{"compound": "gas-phase reaction SnI2 → SnI + I", "method": "PBE0-D3(BJ)", "remark": "spin-orbit coupling is treated only roughly", "BDE at 298 K [kJ mol⁻¹]": 256.8, "reaction entropy change at 298 K, 1 bar [J/(mol K)]": 113}
{"compound": "gas-phase reaction InMe2F → InMeF + Me", "method": "ωB97M(2)//PBE0-D3(BJ)", "remark": "not checked against measurements", "BDE at 298 K [kJ mol⁻¹]": 265.5}
{"compound": "gas-phase reaction YCl3(AsH3) → YCl3 + AsH3", "method": "PBE0-D3(BJ)", "remark": "not checked against measurements", "BDE at 298 K [kJ mol⁻¹]": 72.1, "reaction entropy change at 298 K, 1 bar [J/(mol K)]": 130}
{"compound": "gas-phase reaction GeHBr3 → GeHBr2 + Br", "method": "ωB97M(2)//PBE0-D3(BJ)", "BDE at 298 K [kJ mol⁻¹]": 323.1}
{"compound": "gas-phase reaction Ir(EtCp)(C2H4)2 → Ir(C2H4)2 + EtCp", "method": "PBE0-D3(BJ)", "remark": "not checked against measurements", "BDE at 298 K [kJ mol⁻¹]": 350.4, "reaction entropy change at 298 K, 1 bar [J/(mol K)]": 203}
{"compound": "gas-phase reaction LaCp2(NEt2) → LaCp2 + NEt2", "method": "r²SCAN-D4//PBE0-D3(BJ)", "remark": "not checked against measurements", "BDE at 298 K [kJ mol⁻¹]": 318.7}
{"compound": "the gas-phase reaction PHMe2 → PMe2 + H", "method": "ωB97M-V//PBE0-D3(BJ) in PySCF", "BDE at 298 K [kJ mol⁻¹]": 336.6}
{"compound": "the gas-phase reaction SiF3(NMe2) → SiF3 + NMe2", "method": "CCSD(T)//PBE0-D3(BJ)", "remark": "not checked against measurements", "BDE at 298 K [kJ mol⁻¹]": 447.0}
{"compound": "gas-phase reaction Zn(SiH3)Cl → ZnCl + SiH3", "method": "r²SCAN-D4//PBE0-D3(BJ)", "BDE at 298 K [kJ mol⁻¹]": 285.7}
{"compound": "gas-phase reaction Cu(acac)(SMe2) → Cu(acac) + Me2S", "system": "acac: acetylacetonato", "method": "CCSD(T)//PBE0-D3(BJ)", "BDE at 298 K [kJ mol⁻¹]": 125.8}
{"compound": "gas-phase reaction GaH3(OH2) → GaH3 + H2O", "method": "ωB97M-V//PBE0-D3(BJ)", "remark": "this method missed its lab check", "BDE at 298 K [kJ mol⁻¹]": 47.1, "ΔG_r at 298 K and 1 bar [kJ mol⁻¹]": 14, "ΔG_r at 500 K and 1 bar [kJ mol⁻¹]": -8, "ΔG_r at 700 K and 1 bar [kJ mol⁻¹]": -30}
{"compound": "gas-phase reaction SeClBr → SeCl + Br", "method": "ωB97M(2)//PBE0-D3(BJ)", "BDE at 298 K [kJ mol⁻¹]": 198.9}
{"compound": "gas-phase reaction ZrEtCl3 → ZrEtCl2 + Cl", "method": "r²SCAN-D4//PBE0-D3(BJ)", "remark": "not checked against measurements", "BDE at 298 K [kJ mol⁻¹]": 492.6}
{"compound": "gas-phase reaction ZnMe(Me-amd) → ZnMe + Me-amd", "system": "Me-amd: N,N'-dimethylacetamidinato", "method": "r²SCAN-D4//PBE0-D3(BJ)", "remark": "not checked against measurements", "BDE at 298 K [kJ mol⁻¹]": 334.5}
{"compound": "gas-phase reaction Ge(dmap)2 → Ge(dmap) + dmap", "system": "dmap: 1-dimethylamino-2-propoxo", "method": "PBE0-D3(BJ)", "remark": "not checked against measurements", "BDE at 298 K [kJ mol⁻¹]": 372.8, "reaction entropy change at 298 K, 1 bar [J/(mol K)]": 226}
{"compound": "gas-phase reaction As(OiPr)3 → As(OiPr)2 + OiPr", "method": "PBE0-D3(BJ)", "remark": "not checked against measurements", "BDE at 298 K [kJ mol⁻¹]": 314.7, "reaction entropy change at 298 K, 1 bar [J/(mol K)]": 197}